PET-OMat-S (machine-learned potential) gives a Hf4RhIn(110) slab (P4/mmm, #123) (6.8 Å thick film) a surface energy of 1.60 J/m2. r2SCAN predicts that a CrIr3(111) slab (Pm-3m, #221) (6.5 Å thick film) (remark: doubtful) has a surface energy of 2.58 J/m2.